Calculated properties

With MACE-MPA-0 (machine-learned potential), we obtain for the (112̄0) face of hexagonal ZrMoN₂ (P6̄m2) (6.0 Å film) a γ_surf of 1.32 J m⁻².

Calculations on the (100) surface of KLiZnS2 (I-4m2) (3.9 Å film) with DFT (PBE) (remark: doubtful: it includes the strain energy of another functional's geometry) yield a γ_surf of 0.34 J m⁻².